Calculated properties

ScBi₂Se₄ in R-3m, No. 166 | LDA | average DOS within approximately ±0.2 eV of the Fermi level: 0.376 states/eV per atom
CrAs₂ in Pnn2, No. 34, under an applied pressure of 2.5 GPa | N12 | largest on-site spin moment: 1.773 μ_B